DFT results

With LAK on r²SCAN geometries, we obtain for an O atom (bonded to 3 In and 1 Zn at 2.04 to 2.55 Å) in underdense amorphous InGaZnO₄ of density 5.53 g/cm³ (quenched sample no. 8, free of defects) (remark: such values missed their lab check; a learned potential made the glass) a quadrupole coupling C_Q of ¹⁷O of 2.46 MHz.

Calculations on an O atom (bonded to 1 In, 1 Ga and 1 Zn; 3.80 Å from the defect) at an O vacancy (charge 0; the missing O was bonded to 2 In, 1 Ga and 1 Zn; nearest metals Zn at 1.8 Å, In at 1.8 Å, Ga at 2.3 Å, In at 2.6 Å and Zn at 3.3 Å) in amorphous 1:3:6 indium-gallium-zinc oxide with LAK on r²SCAN geometries (remark: such values missed their lab check; a learned potential made the glass; it may ionize in a larger cell) yield a quadrupole coupling C_Q of ¹⁷O of 5.67 MHz.

With r2SCAN, we obtain for an O atom (neighbours Zn at 1.96 Å (which has 4 O), In at 2.05 Å (4 O), In at 2.14 Å (5 O); 2.45 Å from the defect) at an O vacancy (charge +2; the missing O was bonded to 2 In and 1 Ga; nearest metals In at 2.2 Å, Ga at 2.5 Å, In at 2.5 Å, Zn at 3.4 Å and In at 3.9 Å) in amorphous 1:1:2 indium-gallium-zinc oxide (remark: such values missed their lab check; a learned potential made the glass; includes a lasting rearrangement of the glass) a quadrupole coupling C_Q of ¹⁷O of 5.18 MHz and a field-gradient asymmetry η of 0.57.

With HSE06 on r²SCAN geometries, we obtain for an O atom (bonded to 1 In and 3 Zn; 3.01 Å from the defect) at an O vacancy (charge 0; the missing O was bonded to 2 In and 2 Zn; nearest metals In at 1.7 Å, Zn at 2.3 Å, In at 2.5 Å, Zn at 2.6 Å and Zn at 3.1 Å) in amorphous In-Zn mixed oxide with a molar In-to-Zn ratio of 1:3 (remark: such values missed their lab check; a learned potential made the glass; it may ionize in a larger cell; includes a lasting rearrangement of the glass) a quadrupole coupling C_Q of ¹⁷O of 2.78 MHz.

With r2SCAN, we obtain for an O atom (bonded to 3 In and 1 Zn; 2.93 Å from the defect) at an O vacancy (charge 0; the missing O was bonded to 3 In and 1 Ga; nearest metals In at 1.3 Å, Ga at 2.0 Å, In at 2.4 Å, In at 2.5 Å and Zn at 3.1 Å) in amorphous In-Ga-Zn oxide (In:Ga:Zn = 1:2:1) (remark: such values missed their lab check; a learned potential made the glass) a quadrupole coupling C_Q of ¹⁷O of 2.36 MHz and a field-gradient asymmetry η of 0.62.

Calculations on an O atom (bonded to 4 In; 2.36 Å from the defect) at an O vacancy (charge +2; the missing O was bonded to 4 In; nearest metals In at 2.1 Å, In at 2.4 Å, In at 2.5 Å, In at 2.6 Å and Zn at 3.7 Å) in amorphous 5:1:3 indium-gallium-zinc oxide with r2SCAN (remark: such values missed their lab check; a learned potential made the glass) yield a quadrupole coupling C_Q of ¹⁷O of 2.48 MHz and a field-gradient asymmetry η of 0.55.

Calculations on an O atom (bonded to 3 In; 3.57 Å from the defect) at an O vacancy holding one H (charge -1; as H on metal; the missing O was bonded to 2 In and 1 Ga; nearest metals In at 2.0 Å, In at 2.3 Å, Ga at 2.4 Å, Ga at 3.0 Å and Zn at 3.5 Å) in amorphous 3:1:2 indium-gallium-zinc oxide with LAK on r²SCAN geometries (remark: such values missed their lab check; a learned potential made the glass; metals trap two of the electrons, and in HSE06 such forms are almost never as stable as charge +1) yield a quadrupole coupling C_Q of ¹⁷O of 5.31 MHz.